With GGA-PBEsol, we obtain for Pb4TeSSe2 in P4mm an average volume per atom of 29.3 Å3/atom.
With GGA-PBE, we obtain for a Sn_Si center (site 2 of 4) in Si in P-1, #2 (site fraction 1/32) an energy of substitution of 0.33 eV.